{"compound": "Al₃Cu₂Pd", "space_group": "P4/mmm", "system": "under biaxial strain of +1.6% in the (001) plane, other dimensions fixed", "method": "r²SCAN-L", "DOS near EF (about ±0.2 eV) [states/eV per atom]": 0.262, "E_strained − E_unstrained [meV atom⁻¹]": 5.374, "half-trace of the in-plane stress tensor (compression negative) [GPa]": 4.088}
{"compound": "Ba6Zn5O15", "space_group": "R32", "method": "SevenNet-0 (machine-learned potential)", "volume per atom [Å3/atom]": 15.8}
{"compound": "CoCrPt₆", "space_group": "P4mm", "system": "under biaxial strain of -2% in the (001) plane", "method": "HSE06", "DOS near EF (about ±0.4 eV) [states/eV per atom]": 0.601, "largest single-site spin moment (m_max) [μB]": 3.513}
{"compound": "CaCuO2", "space_group": "P4/mmm", "method": "HSE06", "DOS near EF (about ±0.2 eV) [states/eV per atom]": 0.139}
{"compound": "K3AsP2", "space_group": "C2/c", "system": "-0.8% uniaxial strain along [100]", "method": "optPBE-vdW", "remark": "doubtful", "hole eff. mass (directional harmonic avg.) [m_0]": 2.441}
{"compound": "Sc₂SeSi", "space_group": "R3̄m", "method": "TM", "formation enthalpy [eV atom⁻¹]": -1.23}
{"compound": "C10H10Cl4N2Pt", "space_group": "C2/m", "system": "at 2 GPa", "method": "HISS", "theoretical band gap [eV]": 2.61}
{"compound": "Bi₂O₉Si₃", "space_group": "P6₃/m", "system": "pressurized to 8 GPa", "method": "HSE06", "theoretical minimum direct energy gap [eV]": 4.960}